Relaxed structures from a DFT study of the reaction GaCl2* → GaCl* + Cl* (decomposition of an adsorbed fragment; the group's Cl moves to a surface In atom that is three or more bonds from its site, and its Ga atom bonds to a surface N atom that is two bonds from its site) at two bonded surface atoms (In-H and N-GaCl2) on otherwise clean InN(10-10)

They can include metastable forms and reference structures, such as a clean host or a free molecule. Learned potentials proposed many of the starting structures, and made any amorphous part.

A slab (Cl2GaH17In48N48), relaxed in r2SCAN+rVV10 with the first 48 atoms held:
116
Lattice="14.1508 0 0 0 11.4112 0 0 0 25" pbc="T T F"
H 0 5.147 6
H 3.538 5.147 6
H 7.075 5.147 6
H 10.613 5.147 6
H 0 10.852 6
H 3.538 10.852 6
H 7.075 10.852 6
H 10.613 10.852 6
H 0 2.487 6.701
H 3.538 2.487 6.701
H 7.075 2.487 6.701
H 10.613 2.487 6.701
H 0 8.193 6.701
H 3.538 8.193 6.701
H 7.075 8.193 6.701
H 10.613 8.193 6.701
In 0 0 7.658
In 3.538 0 7.658
In 7.075 0 7.658
In 10.613 0 7.658
N 0 2.165 7.658
N 3.538 2.165 7.658
N 7.075 2.165 7.658
N 10.613 2.165 7.658
In 0 5.706 7.658
In 3.538 5.706 7.658
In 7.075 5.706 7.658
In 10.613 5.706 7.658
N 0 7.87 7.658
N 3.538 7.87 7.658
N 7.075 7.87 7.658
N 10.613 7.87 7.658
In 1.769 2.853 8.68
In 5.307 2.853 8.68
In 8.844 2.853 8.68
In 12.382 2.853 8.68
N 1.769 5.018 8.68
N 5.307 5.018 8.68
N 8.844 5.018 8.68
N 12.382 5.018 8.68
In 1.769 8.558 8.68
In 5.307 8.558 8.68
In 8.844 8.558 8.68
In 12.382 8.558 8.68
N 1.769 10.723 8.68
N 5.307 10.723 8.68
N 8.844 10.723 8.68
N 12.382 10.723 8.68
N 1.781 2.143 10.708
N 5.303 2.124 10.69
N 8.833 2.141 10.709
N 12.379 2.135 10.709
In 1.772 5.653 10.741
In 5.298 5.673 10.713
In 8.855 5.658 10.726
In 12.383 5.652 10.747
N 1.773 7.83 10.704
N 5.307 7.843 10.701
N 8.839 7.835 10.706
N 12.381 7.833 10.706
In 1.766 11.371 10.732
In 5.302 11.359 10.732
In 8.849 11.37 10.731
In 12.382 11.363 10.737
In 0.005 2.844 11.699
In 3.565 2.836 11.725
In 7.045 2.817 11.725
In 10.604 2.845 11.703
N 7.06 4.979 11.724
In 0.004 8.548 11.699
In 3.541 8.555 11.707
In 7.069 8.567 11.701
In 10.611 8.55 11.7
N 3.53 10.704 11.75
N 7.08 10.715 11.749
N 0.008 5 11.782
N 3.561 4.998 11.781
N 10.606 5.002 11.787
N 0 10.703 11.761
N 10.613 10.705 11.765
In 7.126 5.663 13.747
N 0.001 2.117 13.785
N 10.599 2.125 13.794
N 3.569 2.151 13.774
N 7.039 2.152 13.79
N 0.006 7.816 13.788
N 3.556 7.807 13.777
N 7.055 7.811 13.77
N 10.606 7.818 13.788
In 0.013 5.661 13.905
In 3.521 5.661 13.85
In 10.605 5.665 13.911
In 0 11.369 13.878
In 3.535 11.393 13.854
In 7.077 11.393 13.858
In 10.609 11.373 13.882
In 1.787 2.976 14.544
In 1.786 8.704 14.541
In 8.826 8.704 14.539
In 12.382 8.703 14.546
In 8.816 2.99 14.559
In 12.38 2.994 14.551
In 5.304 8.72 14.616
N 8.803 5.027 14.848
N 12.384 5.015 14.831
N 1.775 10.725 14.802
N 8.836 10.724 14.804
N 12.38 10.725 14.814
N 5.306 10.756 14.773
N 5.347 4.94 14.853
N 1.797 5.004 14.851
In 5.298 2.678 14.955
Ga 5.695 5.503 16.538
H 5.199 2.276 16.628
Cl 5.269 7.632 17.052
Cl 6.492 4.626 18.28

A slab (Cl2GaH17In48N48), relaxed in r2SCAN+rVV10 with the first 48 atoms held:
116
Lattice="14.1508 0 0 0 11.4112 0 0 0 25" pbc="T T F"
H 0 5.147 6
H 3.538 5.147 6
H 7.075 5.147 6
H 10.613 5.147 6
H 0 10.852 6
H 3.538 10.852 6
H 7.075 10.852 6
H 10.613 10.852 6
H 0 2.487 6.701
H 3.538 2.487 6.701
H 7.075 2.487 6.701
H 10.613 2.487 6.701
H 0 8.193 6.701
H 3.538 8.193 6.701
H 7.075 8.193 6.701
H 10.613 8.193 6.701
In 0 0 7.658
In 3.538 0 7.658
In 7.075 0 7.658
In 10.613 0 7.658
N 0 2.165 7.658
N 3.538 2.165 7.658
N 7.075 2.165 7.658
N 10.613 2.165 7.658
In 0 5.706 7.658
In 3.538 5.706 7.658
In 7.075 5.706 7.658
In 10.613 5.706 7.658
N 0 7.87 7.658
N 3.538 7.87 7.658
N 7.075 7.87 7.658
N 10.613 7.87 7.658
In 1.769 2.853 8.68
In 5.307 2.853 8.68
In 8.844 2.853 8.68
In 12.382 2.853 8.68
N 1.769 5.018 8.68
N 5.307 5.018 8.68
N 8.844 5.018 8.68
N 12.382 5.018 8.68
In 1.769 8.558 8.68
In 5.307 8.558 8.68
In 8.844 8.558 8.68
In 12.382 8.558 8.68
N 1.769 10.723 8.68
N 5.307 10.723 8.68
N 8.844 10.723 8.68
N 12.382 10.723 8.68
N 1.781 2.143 10.708
N 5.304 2.124 10.69
N 8.832 2.142 10.708
N 12.38 2.135 10.71
In 1.772 5.652 10.74
In 5.3 5.673 10.714
In 8.853 5.656 10.729
In 12.384 5.652 10.748
N 1.773 7.83 10.702
N 5.307 7.842 10.7
N 8.839 7.833 10.705
N 12.381 7.832 10.707
In 1.765 11.37 10.733
In 5.304 11.359 10.733
In 8.849 11.37 10.732
In 12.382 11.362 10.737
In 0.006 2.844 11.699
In 3.565 2.835 11.724
In 7.045 2.82 11.725
In 10.604 2.845 11.703
N 7.058 4.983 11.732
In 0.003 8.548 11.698
In 10.61 8.55 11.7
In 3.541 8.556 11.703
In 7.069 8.566 11.702
N 0.008 4.999 11.783
N 3.561 4.997 11.777
N 10.606 5.001 11.787
N -0.001 10.703 11.763
N 3.531 10.705 11.75
N 7.082 10.714 11.751
N 10.613 10.705 11.765
N 0.001 2.119 13.787
N 10.601 2.123 13.792
N 3.57 2.152 13.774
N 7.039 2.154 13.788
In 3.516 5.662 13.843
In 7.126 5.662 13.762
N 0.008 7.817 13.788
N 3.555 7.808 13.771
N 7.054 7.81 13.772
N 10.605 7.819 13.788
In 0.013 5.663 13.907
In 10.606 5.667 13.91
In 3.536 11.395 13.854
In 7.079 11.395 13.86
In 10.61 11.373 13.882
In 14.149 11.371 13.88
In 1.788 2.977 14.543
In 12.38 2.998 14.547
In 1.788 8.709 14.534
In 8.824 8.707 14.538
In 12.383 8.706 14.541
In 8.819 2.989 14.555
In 5.301 8.721 14.615
N 8.808 5.024 14.849
N 12.384 5.019 14.835
N 1.775 10.728 14.805
N 8.837 10.727 14.81
N 12.38 10.726 14.821
N 5.307 10.757 14.769
N 5.338 4.943 14.858
N 1.797 5.005 14.853
In 5.3 2.679 14.955
H 5.212 2.278 16.628
Ga 5.623 5.51 16.552
Cl 5.211 7.649 17.045
Cl 6.345 4.642 18.33

A slab (Cl2GaH17In48N48), relaxed in r2SCAN+rVV10 with the first 48 atoms held:
116
Lattice="14.1508 0 0 0 11.4112 0 0 0 25" pbc="T T F"
H 0 5.147 6
H 3.538 5.147 6
H 7.075 5.147 6
H 10.613 5.147 6
H 0 10.852 6
H 3.538 10.852 6
H 7.075 10.852 6
H 10.613 10.852 6
H 0 2.487 6.701
H 3.538 2.487 6.701
H 7.075 2.487 6.701
H 10.613 2.487 6.701
H 0 8.193 6.701
H 3.538 8.193 6.701
H 7.075 8.193 6.701
H 10.613 8.193 6.701
In 0 0 7.658
In 3.538 0 7.658
In 7.075 0 7.658
In 10.613 0 7.658
N 0 2.165 7.658
N 3.538 2.165 7.658
N 7.075 2.165 7.658
N 10.613 2.165 7.658
In 0 5.706 7.658
In 3.538 5.706 7.658
In 7.075 5.706 7.658
In 10.613 5.706 7.658
N 0 7.87 7.658
N 3.538 7.87 7.658
N 7.075 7.87 7.658
N 10.613 7.87 7.658
In 1.769 2.853 8.68
In 5.307 2.853 8.68
In 8.844 2.853 8.68
In 12.382 2.853 8.68
N 1.769 5.018 8.68
N 5.307 5.018 8.68
N 8.844 5.018 8.68
N 12.382 5.018 8.68
In 1.769 8.558 8.68
In 5.307 8.558 8.68
In 8.844 8.558 8.68
In 12.382 8.558 8.68
N 1.769 10.723 8.68
N 5.307 10.723 8.68
N 8.844 10.723 8.68
N 12.382 10.723 8.68
N 1.762 2.132 10.694
N 5.284 2.124 10.678
N 8.856 2.141 10.714
N 12.397 2.145 10.729
In 5.267 5.677 10.691
In 8.887 5.67 10.697
N 1.773 7.831 10.716
N 5.304 7.844 10.691
N 8.856 7.841 10.695
N 12.366 7.831 10.721
In 1.771 11.358 10.743
In 5.274 11.365 10.728
In 8.869 11.375 10.726
In 12.387 11.363 10.743
In 12.376 5.647 10.768
In 1.778 5.651 10.765
N 7.078 4.912 11.569
In 7.078 8.637 11.623
In 7.04 2.763 11.697
In 3.531 2.862 11.688
In 10.622 2.851 11.714
In 3.549 8.53 11.736
In 10.598 8.544 11.746
In 14.149 8.544 11.716
N 7.077 10.776 11.733
In 0.034 2.834 11.76
N -0.001 4.992 11.789
N 3.576 5.026 11.836
N 0 10.703 11.772
N 3.532 10.678 11.766
N 10.617 10.702 11.775
N 10.577 5.013 11.858
In 7.057 5.74 13.475
N 7.078 7.854 13.61
N 3.559 2.127 13.672
N 7.009 2.127 13.817
N 10.599 2.135 13.815
N -0.001 7.798 13.804
N 3.591 7.789 13.835
N 0.067 2.129 13.867
In 0.028 5.632 13.917
N 10.556 7.817 13.858
In 0.013 11.372 13.895
In 3.556 11.381 13.877
In 7.069 11.363 13.871
In 10.59 11.354 13.895
In 3.599 5.647 13.981
In 10.561 5.677 13.987
In 8.8 2.95 14.524
In 12.414 2.973 14.58
In 1.793 8.677 14.557
In 5.372 8.67 14.619
In 12.375 8.691 14.563
In 8.758 8.669 14.665
In 1.892 2.924 14.759
In 5.225 2.882 14.76
N 1.808 4.987 14.835
N 12.356 5.001 14.84
N 1.786 10.699 14.791
N 5.316 10.701 14.798
N 8.825 10.716 14.823
N 12.378 10.718 14.801
N 5.571 5.014 14.878
N 8.599 5.018 14.889
Ga 7.054 5.225 16.177
Cl 7.184 7.534 16.736
Cl 3.734 2.504 16.771
H 7.076 4.446 17.506
